Computed values

We ran DFT-LDA on In7Te (Fm-3m) (+1.6% uniaxial strain along [111], other dimensions held) (remark: doubtful: the k-mesh, or the interpolation on it, may be too coarse) and found that its D(E) averaged from about 0.2 eV below to about 0.2 eV above EF is 0.385 states/eV per atom.
We ran SevenNet-l3i5 (machine-learned potential) on Rb2PbSe2O8 (R-3m, No. 166) and found that its lowest q = 0 optical phonon frequency ν_opt (minus sign if imaginary) is -30.80 cm^-1.
When Mn2Ni3 (R-3m, No. 166) ((10-10) plane strained biaxially by -3.6%, remaining dimensions unchanged) is calculated with SOGGA11 (remark: doubtful), the magnetic moment is 0.17 μB per atom.
When GaSe2 (P1, No. 1) is calculated with HSE, the electron effective mass is 0.24 m₀.
When Pb2CdSnSe2S2 (Pm) is calculated with GGA-PBEsol, the a is 7.200 Å, the length of lattice vector b is 4.138 Å, the c is 20.05 Å, the volumetric mass density is 7.233 g cm⁻³, the ⟨dNN⟩ is 2.859 Å and the lattice angle β of the conventional cell is 90.17 °.
We ran r²SCAN on Cd2Sn2SiO8 (C2/m, No. 12) (at a pressure of 10 GPa) and found that its atomic volume is 11.7 A^3/atom.
We ran MS-B86bl on Sc3GaAl4N8 (Cm, No. 8) (remark: doubtful: it includes the strain energy of another functional's geometry) and found that its enthalpy of formation is -1.21 eV per atom.
When NbCo4Al3 (I4/mmm, No. 139) (biaxially strained by -2% in the (001) plane) is calculated with PBEsol+DMFT, the largest paramagnetic-state d-shell local moment at long times is 0.300 μB, the largest instantaneous d-shell magnetic moment is 1.701 μB and the effective mass enhancement is 1.589.
We ran r²SCAN on CaZrSeO6 (P312, No. 149) (biaxially strained by +0.8% in the (11-20) plane) and found that its strain energy per atom is 0.630 meV per atom and its average in-plane stress (tensile positive) is 1.289 GPa.
When Ag4Au5Zn (P2/m, No. 10) is calculated with GGA-PBEsol (remark: without LO-TO splitting), the highest phonon wavenumber at q = 0 (without LO–TO splitting) is 169 cm^-1.
Experimentally, NbB2 (P6/mmm) has a Young's modulus of 630 GPa. When NbB2 (P63/mmc, No. 194) is calculated with HSE, the D(E) averaged from about 0.4 eV below to about 0.4 eV above EF is 0.089 states/eV per atom, the Hill-averaged Young's modulus is 568.6 GPa, the elastic tensor component C11 is 574.7 GPa, the elastic tensor component C13 is 130.9 GPa, the elastic tensor component C33 is 668.6 GPa and the elastic tensor component C44 is 258.0 GPa.
We ran r²SCAN on EuCu2Al3 (P6/mmm, No. 191) and found that its enthalpy of formation is -0.42 eV per atom.